DFT results

Ag substituting for Ru at the Σ5 (310)[001] symmetric tilt grain boundary in RuAl with the CsCl structure, solute coverage of one atom per 0.84 nm² by r²SCAN (remark: not checked against measurements) -> free-surface minus interface segregation energy per solute atom (Rice-Wang, negative = embrittling), with the most stable site on either fracture surface -1.11 eV, change in work of separation per unit area (solute at its most stable site on either fracture surface) -0.21 J/m2, energy to transfer the solute from a substitutional site in bulk RuAl to its most stable site on either fracture surface -1.12 eV
SiO2 on Si(001) (model 3), Si dangling bond (backed by three Si, a model of the Pb1 centre) near the interface, 1.0 Å into the Si from interface 1, total charge 0, reaction: Si-H → bare Si + H in a nearby bond by r²SCAN + transition-state theory with a kT/h prefactor (remark: one path at one site in one model; the same calculation in HSE06 missed its lab check) -> decadic logarithm of the forward rate constant in 1/s, corrected for zero-point energy, at 125 °C -18.0, decadic logarithm of the forward rate constant in 1/s, corrected for zero-point energy, at 400 °C -5.2, log10 of the ZPE-corrected reverse rate constant in s⁻¹ at 125 °C 6.7, log10 of the ZPE-corrected reverse rate constant in s⁻¹ at 400 °C 9.5
dissociation of adsorbed CH3N(CH2)NH2 into adsorbed CH3N(CH)NH2 and H on Ru(0001) by rev-vdW-DF2 -> TS C···H distance (bond cleavage) 1.60 Å, magnitude of the TS imaginary frequency with the slab atoms held fixed 886 cm-1, net atomic Bader charges summed over the adsorbate in the transition state -0.27 e, ZPE correction to Ea,fwd -0.15 eV
alpha-GeTe (R3m), Cl on Te's site, with the pure elements as reservoirs by r²SCAN+rVV10 with HSE06 band edges (remark: not checked against measurements) -> defect formation energy at mid-gap -0.24 eV, equilibrium charge state for a mid-gap Fermi level 1 e
sapphire (alumina), P on the O site, total magnetic moment 0 μB for q = +1 and 1 μB for q = 0 by r²SCAN (remark: this method missed its lab check) -> donor level (0/+1) above Ev 2.74 eV, donor level (0/+1) below Ec 4.41 eV
monoclinic ZrO2 of space group P21/c doped with Gd at a 3.12% cation-site fraction and F at a 1.56% anion-site fraction, no applied stress, one SQS realization with cell contents Zr31GdO63F by PBEsol (remark: not checked against measurements) -> energy above the polar orthorhombic phase (Pca2_1) -48.4 meV per formula unit
isolated neutral Rb–I atom pair, lowest state found, E(AB) − E(A) − E(B) by scalar-relativistic Hartree-Fock (remark: not checked against measurements) -> interaction energy at a separation of 2.2 Å 3.921 eV, interaction energy at a separation of 2.4 Å 0.683 eV, interaction energy at a separation of 2.6 Å -1.120 eV
gaseous RhS2, name: rhodium disulfide by B2GP-PLYP-D3(BJ)//ωB97X-D3(BJ) (remark: not checked against measurements; a ground state's spin is unsure; a species has a lower, rearranged form; lacks the spin-orbit correction) -> vertical ionization energy 9.37 eV, AEA 2.80 eV